Simulation summary

low-k organosilicate glass (SiCOH) with a 1:3 CH3:Si ratio (Si30C10O55H30 supercell), reaction Si-CH3 + H2S → Si-SH + CH4 of one molecule with one Si-CH3 bond, product configuration for scission of one 1.84 Å bond selected as typical, originally with 3 O and 1 C on the attacked Si and 3 H and 1 Si on the outgoing C, whose other bonds lay at 107°, 113° and 114° to it by r2SCAN+rVV10 (remark: the glass is a bond-switching model) => interatomic distance from the attacked Si center to the S of the reacting molecule 2.11 Å